[PBEsol at r²SCAN's lattice] zinc-blende indium phosphide [F-43m], H-Se pair (Hᵢ–Se_P), charge 0, C3v symmetry: H-In bond distance at the defect in the 64-site cell with one k-point = 1.893 Å